Computed values

formula & symmetry & case & theory & remark & calculated smallest valence-to-conduction band gap at the same k-point [eV] & observed \\
\hline
β-gallium oxide(100) slab & - & 18.2 Å thick layer & HSE06@PBE & - & 3.656 & bulk Ga2O3 (β, monoclinic, C2/m): smallest direct gap 4.76 eV \\
SnGeO$_{4}$(100) slab & P$\bar{4}$2$_{1}$m & 4.6 Å thick layer & PBEsol & - & 2.616 & - \\
Ga2AsSb & P3m1 & (11-20) surface, 6.3 Å film & vdW-DF2 & - & 0.945 & bulk GaAs0.5Sb0.5 (alloy, F-43m): band gap 0.81 eV \\
A-type scandium oxide(0001) slab & - & 5.6 Å thick layer & WC & - & 3.942 & bulk Sc2O3 (cubic, Ia-3): band gap 6.0 eV \\
SnPtS$_{4}$ & P2/m & 2D sheet, 3-layer & HSE06@PBE & - & 2.109 & - \\
β-germanium nitride & - & - & PBEsol & - & 1.822 & - \\
SnSi$_{2}$Ge$_{3}$(010) slab & Imm2 & slab thickness 12.1 Å, H-passivated & PBEsol & - & 0.541 & - \\
YAlInN3 & P3m1 & (11-20) surface, 6.5 Å film & PBEsol & doubtful: the gap is so narrow that the bands may be crossed or inverted & 0.087 & - \\
polar orthorhombic hafnium oxide & Pca2$_{1}$ & - & LDA & - & 4.371 & HfO2 (phase not stated): smallest direct gap 5.9 eV \\
In$_{2}$SeS & R3m & 2D sheet, 3-layer & BLYP+D3(BJ) & - & 0.726 & - \\
zinc-blende aluminum phosphide & - & - & HSE06 & - & 4.209 & smallest direct gap 3.63 eV (zincblende, 4 K, optical) \\
cesium iodide (CsI) & - & (110)-oriented film, roughly 10 Å in thickness, outermost Cs sites occupied by Rb & HSE06 & - & 3.856 & - \\